Compound & Space group & Theory & Remark & Energy of mixing from Hf5NbC6 and Al5NbC6 in the C2/m structure [meV/atom] \\
\hline
AlC₆Hf₄Nb & #5 & r2SCAN & doubtful: it includes the strain energy of another functional's geometry & 48.38 \\